* triclinic Ni11Mn2O13 (space group P-1, triclinic), neutral Ni vacancy (V(Ni)): r²SCAN+U change of the net moment by a vacancy 2 μB
* triclinic K6Fe6SnSi17O48 (space group P1, triclinic), neutral O vacancy (V(O)): r²SCAN+U change of the net moment by a vacancy 0.00 μB